HfCp2Cl2 adsorbed on bare W(110) (coverage 0.88 × 10¹⁴ cm⁻², molecular state) was studied in r2SCAN+rVV10 (remark: at best metastable, as a reacted form is lower in r2SCAN+rVV10), where its shortest bond from adsorbate Hf to surface W equals 3.28 Å, its shortest bond from adsorbate Cl to surface W equals 2.51 Å, its largest change in Hf-Cl bond length on adsorption equals 0.282 Å, its largest change in Hf-C bond length on adsorption equals 0.047 Å and its largest change in C-H bond length on adsorption equals 0.019 Å.